Calculated properties

Task: estimate the r2SCAN result for TiPdPtGa [F-43m].
Answer: first-neighbor distance r(Pd–Ga) 2.69 Å, first-neighbor distance r(Ti–Pd) 2.69 Å and first-neighbor distance r(Ti–Pt) 2.69 Å

Q: What does r2SCAN give for GdLaCs2O4 [P-3m1]?
A: The first-neighbor distance r(Gd–O) is 2.40 Å, the first-neighbor distance r(La–O) is 2.45 Å and the first-neighbor distance r(Cs–O) is 3.11 Å.

Q: What does r2SCAN+rVV10 give for RbPuTe2 [R-3m]?
A: The first-neighbor distance r(Pu–Te) is 3.16 Å and the first-neighbor distance r(Rb–Te) is 3.64 Å.

Q: What does r2SCAN give for Ti5Pd6Al [Immm]?
A: The first-neighbor distance r(Pd–Al) is 2.61 Å, the first-neighbor distance r(Ti–Pd) is 2.67 Å and the dNN(Ti–Ti) is 2.78 Å.

Q: What does r2SCAN give for Ti3CrIr2 [P4/mmm]?
A: The first-neighbor distance r(Ti–Cr) is 2.60 Å and the first-neighbor distance r(Ti–Ir) is 2.66 Å.

Task: estimate the r2SCAN result for YNi6Si4 [P-6m2].
Answer: first-neighbor distance r(Ni–Si) 2.28 Å and first-neighbor distance r(Y–Si) 2.90 Å

Q: What does r2SCAN+U give for SnCrKO4 [Pm]?
A: The first-neighbor distance r(Cr–O) is 2.01 Å, the first-neighbor distance r(Sn–O) is 2.05 Å and the first-neighbor distance r(K–O) is 2.73 Å.

Q: What does r2SCAN+rVV10 give for ULa2K2Se6 [C2/m]?
A: The first-neighbor distance r(U–Se) is 2.84 Å, the first-neighbor distance r(La–Se) is 3.00 Å and the first-neighbor distance r(K–Se) is 3.32 Å.